DFT-r2SCAN gives monoclinic Ca2Ge3O8 (C2/m) a highest polar longitudinal frequency of 748 cm-1.

r²SCAN+U and HSE06 predicts that rhombohedral CdCrF6 (R-3) has a highest polar longitudinal frequency of 714 cm-1.